adsorbed H atom on the Ru(10-11) surface, H adlayer at 10.6 at./nm² (7 at./cell), energetically preferred site of the most weakly held atom, rest of the layer still on the surface; rev-vdW-DF2; vibrational wavenumber of H in the frozen host (lowest of its three modes): 651 cm⁻¹; middle of the three vibrational frequencies of H (host atoms fixed): 782 cm⁻¹; highest of the three vibrational frequencies of H (host atoms fixed): 1185 cm⁻¹
o-HfO2 (Pca2_1, no. 29), Sc(Hf)-Si(Hf) complex, energetically preferred configuration in each charge state; r2SCAN (remark: not checked against measurements); relaxation volume (charge state -2, electron reservoir at the VBM): 4.6 Å³; relaxation volume for q = -2, E_F at the CBM: 1.0 Å³
otherwise clean (10-10)-oriented InN surface, reaction NH3(g) + H* → NH2* + H2(g) (exchange with a surface group; the molecule's H atom bonds to the surface group's H atom, and the rest of the molecule stays on the surface) at a surface In atom, cell cross-section 1.61 nm² parallel to the surface; r²SCAN+rVV10; QTAIM (Bader) charge of the reacting In atom at the transition state: 1.57 e; QTAIM (Bader) charge of the reacting N atom at the transition state: -1.25 e
antipolar orthorhombic (Pbca) ZrO2 co-doped with 6.25 cat.% Ge and 6.25 cat.% Ce, fully relaxed Zr28Ge2Ce2O64 supercell, one special quasi-random structure; r²SCAN+rVV10; effective coordination number of O: 3.3; d_mean(O), bond length: 2.134 Å
orthorhombic (Pca2_1) Hf0.5Zr0.5O2(001) ferroelectric capacitor with Ti-terminated TiN(111) electrodes at zero bias, 8 cation planes thick, ordered alloy, rock-salt TiN strained to fit the film, abrupt single-domain model, polarization counted from cubic fluorite, with 1/2 O removed and 1/2 F added for each outermost cation at its top interface; PBEsol on r²SCAN+rVV10 geometries (remark: not checked against measurements; such voltages were far off in lab checks, mostly with the wrong sign); built-in potential at zero displacement field (top minus bottom electron barrier): 0.19 V
single adatom of Co on Mo(110) with one quarter of its top-layer sites taken by Ru; transition-state theory on PBEsol with r²SCAN+rVV10's prefactor (remark: not checked against measurements; functionals disagree on its spin; the added element's arrangement is assumed); hopping rate per path in the easiest direction at 25 °C: 200 s⁻¹; hopping rate per path in the easiest direction at 100 °C: 22000 s⁻¹; hopping rate per path in the easiest direction at 250 °C: 5e+06 s⁻¹; hopping rate per path in the easiest direction at 400 °C: 1e+08 s⁻¹
dangling bond on a Ge atom bound to three Si atoms in the vicinity of the unstrained Si0.75Ge0.25(001)–SiO2 interface, 0.5 Å into the Si0.75Ge0.25 from interface 2, total charge +1, reaction: Ge-H → bare Ge + H in a nearby bond; HSE06 + transition-state theory with a kT/h prefactor (remark: one path at one site in one model; the products have a lower arrangement; this method missed its lab check); decadic logarithm of the ZPVE-corrected rate constant of the reverse reaction in s⁻¹ at 125 °C: 6.8; decadic logarithm of the ZPVE-corrected rate constant of the reverse reaction in s⁻¹ at 400 °C: 9.6
amorphous In-Ga oxide (In:Ga = 1:2), H atom (neighbours Ga at 1.80 Å (which has 4 O), In at 2.09 Å (5 O), In at 2.38 Å (5 O); nearest O at 2.51 and 2.54 Å) at interstitial H (charge -1; as H on metal; nearest metals Ga at 1.8 Å, In at 2.1 Å, In at 2.4 Å, In at 3.3 Å and Ga at 3.5 Å); LAK on r²SCAN geometries (remark: such values missed their lab check, which had only other elements; a learned potential made the glass; usually not the lowest form at this charge; includes a lasting rearrangement of the glass); C_Q (e²qQ/h) of ²H: 0.045 MHz; η (EFG): 0.37
HfZrO4 (P2_1, no. 4), Pd(Zr) center, alloy with an ordered atomic arrangement; HSE06; zero-phonon line for electron capture in charge state -1: 3.00 eV; structural relaxation energy after a defect of charge -1 captures an electron: 1.19 eV; average vibrational quantum for electron capture by a centre of charge -1: 59 meV; lower limit on the Huang–Rhys factor for electron capture by a center of charge -1: 19.9; classical barrier for electron capture by multiphonon emission at a center of charge -1: 0.70 eV; peak emission energy E_em for electron capture at charge -1 (if radiative): 1.82 eV
O interstitial near the Al2O3/GaN(0001) interface, 5.1 Å from interface 2 into the amorphous Al2O3, N-polar (000-1) GaN/Al2O3, 2 Al + 1 O neighbours in charge state 0, 3 Al in charge state -2; HSE06 (remark: one site in one model; this method missed its lab check); thermodynamic charge-state transition energy (0/-2) from the valence band top of GaN: 1.24 eV; (0/-2) charge transition level below the CBM of GaN: 1.97 eV; (0/-2) charge transition level above the VBM of amorphous Al2O3: 2.14 eV; E_C − E_t (0/-2, a-Al2O3): 3.30 eV
clean W(110), B atom (in B2H5; bonded to 3 H and B, and to 3 W of the surface) of the adsorbed product of the step B2H6 → H* + B2H5* (B2H6 dissociates at its B-H bond), 0.88 nm⁻² coverage; r²SCAN+rVV10 (remark: the product may have lower forms); shortest B-H bond distance: 1.29 Å; maximum B–H bond length: 1.38 Å; B–B bond length: 1.80 Å; d_min(B_ads–W_surf): 2.27 Å; d_max(B–W) to the surface: 2.48 Å; vertical distance above the highest heavy atom of the adsorbate-free surface: 1.7 Å
the reactant complex of the gas-phase ligand exchange Pt(CH2CHCH2)2 + BH3 → PtH(CH2CHCH2) + BH2CH2CHCH2, singlet; PBE0-D3(BJ)//ωB97X-D3(BJ) (remark: not checked against measurements); relative enthalpy ΔH at 298 K (isolated reactants taken as zero): -51.5 kJ mol⁻¹
an extra Ag atom in amorphous Ni60Nb40, relaxed from the largest voids, mean over sites; RPBE on r²SCAN geometries (remark: not checked against measurements; a learned potential made the glass; other atoms move most in some hops); transition-state solution energy for the easiest hop, relative to bulk silver: 2.99 eV
monoclinic Ga2O3, C(O)-Li(i) complex, charge 0, spin 1/2, on the O site with 4 Ga at a mean 2.01 Å, about C1 symmetry, nucleus: Ga with 5 O at 1.92 to 2.12 Å and 1 C at 2.23 Å, 2.23 Å from the atom with the most spin; HSE06 (remark: this charge is never the stable one; the isotropic part lacks core polarization); gallium-69 hyperfine parameter along the principal axis of weakest coupling: 284 MHz; middle principal value of A(⁶⁹Ga) by magnitude: 285 MHz; largest-magnitude principal value of the ⁶⁹Ga hyperfine tensor: 370 MHz
β-Ga2O3:Nb (C2/m, [Nb] = 6.3×10²⁰ cm⁻³, on 1.67% of Ga sites), ordered neutral dopants, site CN = 6 (O neighbors), undoped-host lattice (r2SCAN), site sym. m, w/o SOC; LAK on r²SCAN geometries (remark: not checked against measurements; dopant states pin the Fermi level, so the carrier count is an estimate); calculated ε̄_d(maj) − E_V of the in-gap Nb d level, majority spin: 2.86 eV; calculated E_min(Nb d, majority spin, gap) − E_VBM: 2.86 eV; calculated E_top(Nb d, majority spin, in gap) − E_VBM: 2.87 eV; majority-spin in-gap Nb d level occupation: 100 %; share on Nb of the majority-spin Nb d level in the gap: 80 %
the reaction Si2H6* → SiH3SiH2* + H* on Si-terminated Mo3Si(110) precovered with 7.4 Br per nm², 1.35 nm² cell; RPBE//rev-vdW-DF2 (remark: not checked against measurements; the layer rearranges into a higher form than its reference, and a lower one may exist; an adsorbed state may be short-lived); reaction energy E_rxn, non-interacting separate adsorbates: 1.01 eV
amorphous InZnO_x (In/Zn = 5/1), In atom (bonded to 6 O; 3.76 Å from the defect) at interstitial H (charge +1; as a hydroxyl; nearest metals Zn at 2.4 Å, In at 2.7 Å, In at 2.8 Å, In at 3.0 Å and In at 3.5 Å); r2SCAN (remark: such values missed their lab check, which had only other elements; a learned potential made the glass); indium-115 quadrupolar coupling C_Q: -282 MHz; η (EFG): 0.17
reaction Rh(hfac)(CO)2* → Rh(hfac)(CO)* + CO* on Rh(211) precovered with 5.6 NH per nm², 1.78 nm² cell, hfac: hexafluoroacetylacetonate; harmonic transition-state theory on RPBE//rev-vdW-DF2 (remark: may be too fast, as any rise to the separated fragments isn't counted); log₁₀ of the reaction probability per gas-surface collision at 300 °C, without blocking by the layer: -9.8
glassy TiSi2O6, reaction Ti-O + NH3 → Ti-NH2 + H-O of one molecule with one Ti-O bond, for one representative 1.79 Å Ti–O bond, attacked Ti coordinated by 5 O, leaving O by 2 Ti, Ti–O–Ti angle 120°; PBE0-D3(BJ) on r²SCAN+rVV10 geometries (remark: the same calculation in r2SCAN+rVV10 missed its lab check on reaction energies; a learned potential made the glass; other bonds change too; the search is unsure in glasses with a metal; the attacked bond doesn't fully break); product-state energy with the free molecule plus empty glass as the zero of energy (negative = more stable): 0.56 eV
4H-SiC, vanadium substituting for Si, 4H polytype, charge 0, spin 1/2, on the quasi-cubic site of Si, about Cs symmetry, nucleus: Si with 4 C at 1.88 to 1.90 Å, 3.13 Å from the atom with the most spin; HSE06; N↑ − N↓ in the atom's Voronoi cell: 0.000 electrons; net p-electron spin within the atom's projector augmented-wave sphere: -0.001 electrons; d contribution to the site's PAW-sphere spin magnetisation: -0.001 electrons
TS2 for cleavage of the Ta–O bond of the Ta2O5 model cluster TaO(OH)2-OTaO(OH)2 by HF in water, 3 further explicit waters, etchant at 1 mol/L, a path on which the metal first binds the new group; at this point: H transfer; ωB97M-V/SMD//B3LYP-D4; Ta-O Wiberg bond order (bond to the leaving group): 0.85; IAO-derived charge of the tantalum center: 2.04 e; IAO-derived partial atomic charge on the O being displaced: -0.83 e
tungsten-doped cubic SrTiO3 (space group Pm-3m), 6.25% Ti-site substitution, 1.0×10²¹ cm⁻³, periodic dopants in charge state q = 0, undoped lattice parameters from r2SCAN, w/o SOC; LAK on r²SCAN geometries (remark: not checked against measurements); doping-induced shift of the lowest sublevel of the split valence band edge: -0.235 eV; spectral weight of the lowest VBM-derived level: 19 %; doping-induced shift of the second-lowest sublevel of the split valence band edge: -0.084 eV; spectral weight of the second-lowest sublevel of the split valence band edge: 79 %
α-cristobalite SiO2(101) with 4.9 Q³ silanols/nm², C atom (in C10H24N3O3W; bonded to N and 3 C; one of 2 alike) of the adsorbed product of the step O-W(NtBu)2(NMe2)* + O3 → O-W(NtBu)2(NMeCH2-OOOH)* (earlier: W(NtBu)2(NMe2)2 binds at O-H and loses NMe2 as HNMe2), 0.61 nm⁻² coverage; HSE06 ΔSCF on r²SCAN+rVV10 geometries (remark: its lab check passed, but had no case like this; the product may have lower forms); BE(C 1s) relative to E_vac of the surface prior to adsorption (single-line experimental calibration): 291.44 eV
In-Ga-Zn oxide (amorphous, 2:1:2 metal atomic ratio), O atom (bonded to 1 In, 1 Ga and 2 Zn at 1.91 to 2.33 Å), melt-quench model no. 5, without defects; LAK on r²SCAN geometries (remark: such values missed their lab check; a learned potential made the glass); electric quadrupole coupling constant C_Q of the O-17 nucleus: 1.81 MHz